Calculated properties

the reaction Ru(cymene)(tmm)* → Ru(cymene)* + tmm* on Ru(0001) (cymene: p-cymene, tmm: trimethylenemethane) was studied in optB88-vdW//rev-vdW-DF2 (remark: the same calculation in rev-vdW-DF2 missed its lab check; the path may rise further; only an estimate, as no saddle converged), where its activation barrier from the adsorbed reactant equals 1.34 eV and its energy of the transition state relative to the gas-phase reactant equals -0.39 eV.
Within rev-vdW-DF2, MoCl₅(a) → MoCl₄(a) + Cl(a) on the Mo(110) surface with a preadsorbed boron density of 23.2 atoms/nm² (slab cell with a surface area of 1.12 nm²) (remark: this method missed its lab check on clean surfaces' barriers; the saddle is mainly another motion than the bond's breaking; further bonds break past the saddle) is found to have an activation barrier from the adsorbed reactant of 0.21 eV and an energy of the transition state relative to the gas-phase reactant of -1.10 eV.